When orthorhombic Fe3Pd5 (space group Cmmm) is calculated with SOGGA, the DOS within ~0.4 eV of E_F is 0.900 states/eV per atom, the spin polarisation near the Fermi level is -61.04 % and the max. atomic spin moment m_s is 3.135 Bohr magnetons. When monoclinic In3Ga3N4As2 (space group Cm) is calculated with vdW-DF2, the DOS within ~0.4 eV of E_F is 0.087 states/eV per atom. When an Ir atom occupying a Pt lattice site (IrPt) (6-fold site) in cubic Y6Pt13Ga4 (space group Im-3m) (substitution level 1/26) is calculated with r2SCAN, the substitution energy is 0.67 eV. We ran HSE06 on the (010) surface of CdHg2Zn2Te5 (space group R3m) (4.5 Å film) and found that its surface energy is 0.14 J/m².